RbNCO (R3m); SevenNet-0 (machine-learned potential); atomic volume 23.4 Å^3/atom